Computed values

When Ti diffusion via vacancies in zirconium [#194] (substituting for Zr, as a complex with a vacant Zr site) is calculated with RPBE on r2SCAN geometries (remark: the same calculation in r2SCAN missed its lab check on differences between solutes), the E$_{a}$ for diffusion, equilibrium c$_{v}$ is 2.88 eV and the E$_{a}$ for diffusion at constant c$_{v}$ is 0.83 eV. When Cr diffusion via vacancies in copper dialuminide [#140] (Al sublattice, paired with V_Al, rich limits at the elemental references or the onset of spontaneous vacancy formation, other compounds not considered) is calculated with PBEsol on r2SCAN geometries (remark: the same calculation in r2SCAN missed its lab check; an upper bound; diffusion in real samples may be far faster), the activation energy of diffusion with equilibrium vacancies, Cu-rich is 1.88 eV and the activation energy of diffusion with equilibrium vacancies, Al-rich is 2.14 eV. We ran optB86b-vdW on r2SCAN geometries on Ta diffusion via vacancies in hafnium nitride [#225] (Hf sublattice, paired with V_Hf, rich limits at the elemental references or the onset of spontaneous vacancy formation, other compounds not considered) (remark: the same calculation in r2SCAN missed its lab check; diffusion in real samples may be far faster) and found that its activation energy of diffusion with equilibrium vacancies, Hf-rich is 6.25 eV and its activation energy of diffusion with equilibrium vacancies, N-rich is 4.59 eV. When Ag diffusion via vacancies in ruthenium aluminide [#221] (Al sublattice, paired with V_Al, rich limits at the elemental references or the onset of spontaneous vacancy formation, other compounds not considered) is calculated with optB86b-vdW on r2SCAN geometries (remark: the same calculation in r2SCAN missed its lab check; a structure wasn't relaxed in its final electronic state; a lower, disordered structure isn't counted; an upper bound; the vacancy wasn't relaxed in its final electronic state; diffusion in real samples may be far faster), the activation energy of diffusion with equilibrium vacancies, Ru-rich is 5.35 eV and the activation energy of diffusion with equilibrium vacancies, Al-rich is 6.61 eV. When Li diffusion via vacancies in tantalum disilicide [#180] (Si sublattice, paired with V_Si, rich limits at the elemental references or the onset of spontaneous vacancy formation, other compounds not considered) is calculated with PBEsol on r2SCAN geometries (remark: the same calculation in r2SCAN missed its lab check; a lower, disordered structure isn't counted; diffusion in real samples may be far faster), the activation energy of diffusion with equilibrium vacancies, Ta-rich is 2.26 eV and the activation energy of diffusion with equilibrium vacancies, Si-rich is 3.14 eV. We ran optB86b-vdW on r2SCAN geometries on Al diffusion via vacancies in tantalum nitride [#187] (N sublattice, paired with V_N, rich limits at the elemental references or the onset of spontaneous vacancy formation, other compounds not considered) (remark: the same calculation in r2SCAN missed its lab check; may not be converged with the cell's size; an upper bound; diffusion in real samples may be far faster) and found that its activation energy of diffusion with equilibrium vacancies, Ta-rich is 5.38 eV and its activation energy of diffusion with equilibrium vacancies, N-rich is 8.05 eV. We ran r²SCAN on Si migration by the vacancy mechanism in Ti2N [P42/mnm] (on Ti's site, paired with a vacancy of Ti, rich limits set by the pure elements or spontaneous vacancies, ignoring other compounds) (remark: this method missed its lab check; diffusion in real samples may be far faster) and found that its activation energy of diffusion with equilibrium vacancies, Ti-rich is 5.59 eV and its activation energy of diffusion with equilibrium vacancies, N-rich is 3.39 eV. When Ru diffusion via vacancies in Ti$_{2}$AlC [#194] (substituting for Al, as a complex with a vacant Al site) is calculated with PBEsol on r2SCAN geometries (remark: the same calculation in r2SCAN missed its lab check; a lower path may be missing; diffusion in real samples may be far faster), the E$_{a}$ for diffusion, equilibrium c$_{v}$, vs. bulk Al is 3.59 eV. When Co diffusion via vacancies in nickel monosilicide [#62] (at a Ni lattice site with a paired Ni vacancy, cell axes ordered b < a < c, rich limits bounded by the pure elements or by spontaneously forming vacancies, no competing compounds included) is calculated with optB86b-vdW on r2SCAN geometries (remark: the same calculation in r2SCAN missed its lab check; diffusion in real samples may be far faster), the activation energy of diffusion with equilibrium vacancies, Ni-rich is 4.44 eV and the activation energy of diffusion with equilibrium vacancies, Si-rich is 3.46 eV. We ran optB86b-vdW on r2SCAN geometries on Si migration by the vacancy mechanism in NbN [P-6m2] (on Nb's site, paired with a vacancy of Nb, rich limits set by the pure elements or spontaneous vacancies, ignoring other compounds) (remark: the same calculation in r2SCAN missed its lab check; diffusion in real samples may be far faster) and found that its activation energy of diffusion with equilibrium vacancies, Nb-rich is 5.80 eV and its activation energy of diffusion with equilibrium vacancies, N-rich is 3.13 eV. We ran RPBE on r2SCAN geometries on Cu diffusion via vacancies in scandium trialuminide [#221] (Al sublattice, paired with V_Al, rich limits at the elemental references or the onset of spontaneous vacancy formation, other compounds not considered) (remark: the same calculation in r2SCAN missed its lab check; diffusion in real samples may be far faster) and found that its activation energy of diffusion with equilibrium vacancies, Al-rich is 2.42 eV and its activation energy of diffusion with equilibrium vacancies, Sc-rich is 1.83 eV. When Co diffusion via vacancies in ditantalum nitride [#162] (Ta sublattice, paired with V_Ta, rich limits at the elemental references or the onset of spontaneous vacancy formation, other compounds not considered) is calculated with optB86b-vdW on r2SCAN geometries (remark: the same calculation in r2SCAN missed its lab check; a lower path may be missing; diffusion in real samples may be far faster), the activation energy of diffusion with equilibrium vacancies, Ta-rich is 5.29 eV and the activation energy of diffusion with equilibrium vacancies, N-rich is 3.74 eV. We ran PBEsol on r2SCAN geometries on Ag diffusion via vacancies in tantalum carbide [#225] (C sublattice, paired with V_C, rich limits at the elemental references or the onset of spontaneous vacancy formation, other compounds not considered) (remark: the same calculation in r2SCAN missed its lab check; diffusion in real samples may be far faster) and found that its activation energy of diffusion with equilibrium vacancies, Ta-rich is 3.16 eV and its activation energy of diffusion with equilibrium vacancies, C-rich is 3.59 eV. We ran optB86b-vdW on r2SCAN geometries on vacancy-mediated Nb self-diffusion in Nb$_{4}$N$_{3}$ [#139] (self-diffusion, rich conditions limited only by precipitation of the pure elements or spontaneous vacancies, not by secondary compounds) (remark: the same calculation in r2SCAN missed its lab check; diffusion in real samples may be far faster) and found that its activation energy of diffusion with equilibrium vacancies, Nb-rich is 5.11 eV and its activation energy of diffusion with equilibrium vacancies, N-rich is 3.10 eV. When Si migration by the vacancy mechanism in NiAl [Pm-3m] (on Al's site, paired with a vacancy of Al, rich limits set by the pure elements or spontaneous vacancies, ignoring other compounds) is calculated with PBEsol on r2SCAN geometries (remark: the same calculation in r2SCAN missed its lab check; an upper bound; diffusion in real samples may be far faster), the activation energy of diffusion with equilibrium vacancies, Ni-rich is 2.71 eV and the activation energy of diffusion with equilibrium vacancies, Al-rich is 3.83 eV. We ran RPBE on r2SCAN geometries on Ru diffusion via vacancies in Ti$_{2}$AlN [#194] (substituting for Al, as a complex with a vacant Al site) (remark: the same calculation in r2SCAN missed its lab check; diffusion in real samples may be far faster) and found that its E$_{a}$ for diffusion, equilibrium c$_{v}$, vs. bulk Al is 3.73 eV. When Mg diffusion via vacancies in titanium trialuminide [#139] (Al sublattice, paired with V_Al, rich limits at the elemental references or the onset of spontaneous vacancy formation, other compounds not considered) is calculated with RPBE on r2SCAN geometries (remark: the same calculation in r2SCAN missed its lab check; an upper bound; diffusion in real samples may be far faster), the activation energy of diffusion with equilibrium vacancies, Ti-rich is 2.57 eV and the activation energy of diffusion with equilibrium vacancies, Al-rich is 3.09 eV. We ran PBEsol on r2SCAN geometries on Au diffusion via vacancies in molybdenum disilicide [#139] (Mo sublattice, paired with V_Mo, rich limits at the elemental references or the onset of spontaneous vacancy formation, other compounds not considered) (remark: the same calculation in r2SCAN missed its lab check; may not be converged with the cell's size; an upper bound; diffusion in real samples may be far faster) and found that its activation energy of diffusion with equilibrium vacancies, Mo-rich is 9.67 eV and its activation energy of diffusion with equilibrium vacancies, Si-rich is 7.87 eV. When Zn diffusion via vacancies in TiAlN$_{2}$ [#141] (ordered compound, not a random alloy, X_N–V_N pair (X = migrating atom)) is calculated with r²SCAN (remark: this method missed its lab check; diffusion in real samples may be far faster), the diffusion activation energy at the equilibrium vacancy concentration, N$_{2}$ reference is 6.72 eV. When Ru diffusion via vacancies in cobalt disilicide [#225] (Co sublattice, paired with V_Co, rich limits at the elemental references or the onset of spontaneous vacancy formation, other compounds not considered) is calculated with optB86b-vdW on r2SCAN geometries (remark: the same calculation in r2SCAN missed its lab check; an upper bound; diffusion in real samples may be far faster), the activation energy of diffusion with equilibrium vacancies, Co-rich is 4.13 eV and the activation energy of diffusion with equilibrium vacancies, Si-rich is 2.79 eV. We ran RPBE on r2SCAN geometries on Ir migration by the vacancy mechanism in IrO2 [P42/mnm] (self-diffusion, rich limits set by the pure elements or spontaneous vacancies, ignoring other compounds) (remark: the same calculation in r2SCAN missed its lab check; a lower path may be missing; diffusion in real samples may be far faster) and found that its activation energy of diffusion with equilibrium vacancies, Ir-rich is 6.26 eV and its activation energy of diffusion with equilibrium vacancies, O-rich is 4.44 eV. We ran RPBE on r2SCAN geometries on Mn diffusion via vacancies in titanium carbide [#225] (C sublattice, paired with V_C, rich limits at the elemental references or the onset of spontaneous vacancy formation, other compounds not considered) (remark: the same calculation in r2SCAN missed its lab check; a lower path may be missing; diffusion in real samples may be far faster) and found that its activation energy of diffusion with equilibrium vacancies, Ti-rich is 1.20 eV and its activation energy of diffusion with equilibrium vacancies, C-rich is 1.70 eV. When Mo migration by the vacancy mechanism in Re [P63/mmc] (on Re's site, paired with a vacancy of Re) is calculated with RPBE on r2SCAN geometries (remark: the same calculation in r2SCAN missed its lab check on differences between solutes), the E$_{a}$ for diffusion, equilibrium c$_{v}$ is 4.57 eV and the E$_{a}$ for diffusion at constant c$_{v}$ is 1.45 eV. When Sn diffusion via vacancies in pentatitanium trisilicide [#193] (Ti sublattice, paired with V_Ti, rich limits at the elemental references or the onset of spontaneous vacancy formation, other compounds not considered) is calculated with optB86b-vdW on r2SCAN geometries (remark: the same calculation in r2SCAN missed its lab check; an upper bound; diffusion in real samples may be far faster), the activation energy of diffusion with equilibrium vacancies, Ti-rich is 5.00 eV and the activation energy of diffusion with equilibrium vacancies, Si-rich is 3.76 eV.